W₂Mo₃(100) surface in C2/m, 10.5 Å thick layer by r2SCAN meta-GGA → density of states within about 0.2 eV of the Fermi level 0.728 states/eV per atom
ZrSnS₂Se₂ in Pm by r2SCAN meta-GGA → density of states within about 0.2 eV of the Fermi level 0.094 states/eV per atom
FeB-type hafnium monosilicide(100) surface, 17.1 Å thick layer by DFT (PBEsol) → density of states within about 0.2 eV of the Fermi level 0.480 states/eV per atom
Sr₂RuNbO₆(100) surface in I4/m, 11.1 Å thick layer by RPBE → density of states within about 0.2 eV of the Fermi level 0.303 states/eV per atom, spin polarisation near the Fermi level -89.60 %, largest spin moment on one atom 0.864 μB
hcp rhenium(0001) surface in P6₃/mmc, 11.1 Å thick layer by DFT (PBEsol) → density of states within about 0.2 eV of the Fermi level 0.830 states/eV per atom
PdNiSi₂(010) surface in Pmn2₁, 16.1 Å thick layer by r2SCAN meta-GGA → density of states within about 0.2 eV of the Fermi level 0.378 states/eV per atom
TiWGe₂Si₂ in F222 by DFT (PBEsol) → density of states within about 0.2 eV of the Fermi level 0.398 states/eV per atom, shear modulus (Hill average) 104.1 GPa, Young's modulus (Hill average) 259.1 GPa, Poisson's ratio (Hill average) 0.244, longitudinal speed of sound in a polycrystal 6.064 km/s, transverse speed of sound in a polycrystal 3.527 km/s
RuNiCu₃(110) surface in I4mm, 3.6 Å thick layer by DFT (PBEsol) (remark: doubtful) → density of states within about 0.2 eV of the Fermi level 1.223 states/eV per atom, largest spin moment on one atom 0.514 μB